First-principles data

orthorhombic KCN in No. 59 was studied in r2SCAN meta-GGA, where its average volume per atom equals 22.6 Å3/atom.
CoSn(PO$_{4}$)$_{2}$ in No. 11 was studied in r²SCAN+U, where its average volume per atom equals 11.9 Å3/atom.